second intermediate in the aqueous cleavage of the Si-Si bond of SiF3-SiH3 (a cluster model of silicon) by F⁻ with NH4⁺, 3 further explicit waters, etchant at 1 mol/L, its parts already together, associative path; at this point: adduct by ωB97M-V/SMD//B3LYP-D4 -> Si–Si(leaving group) Wiberg bond index 0.84, q_IAO(central Si) 1.68 e, IAO charge on the leaving Si 0.22 e, new-bond Si–O Wiberg index 0.31
the first transition state in the aqueous oxidation of the Si-Si bond of SiF3-SiF3 (a cluster model of silicon) by H2O2, 3 further explicit waters, etchant at 1 mol/L, multistep oxidation; at this point: Si-O forms by ωB97M-V/SMD//B3LYP-D4 -> Si–Si(leaving group) Wiberg bond index 0.83, q_IAO(central Si) 1.61 e, IAO charge on the leaving Si 1.61 e
first intermediate in the aqueous cleavage of the Si-Si bond of Si(OH)3-Si(OH)3 (a cluster model of silicon) by water, 3 further explicit waters, in pure water, associative path; at this point: adduct by ωB97M-V/SMD//B3LYP-D4 -> Si–Si(leaving group) Wiberg bond index 0.79, q_IAO(central Si) 1.44 e, IAO charge on the leaving Si 1.42 e
first transition state in the aqueous oxidation of the Si-Si bond of Si(OH)3-Si(SiH3)3 (a cluster model of silicon) by peracetic acid, 3 further explicit waters, etchant at 1 mol/L, multistep oxidation; at this point: Si-O forms and H transfer by ωB97M-V/SMD//B3LYP-D4 -> Si–Si(leaving group) Wiberg bond index 0.84, q_IAO(central Si) 1.57 e, IAO charge on the leaving Si -0.28 e, Wiberg bond order (WBO) of the forming silicon–oxygen bond 0.22
the first transition state in the aqueous cleavage of the Si-Si bond of SiH2(SiH3)-SiH3 (a cluster model of silicon) by HF, 1 further explicit water, etchant at 1 mol/L, associative path; at this point: Si-F forms and H transfer by ωB97M-V/SMD//B3LYP-D4 -> Si–Si(leaving group) Wiberg bond index 0.96, q_IAO(central Si) 0.44 e, IAO charge on the leaving Si 0.37 e, Wiberg bond order (WBO) of the forming silicon–fluorine bond 0.27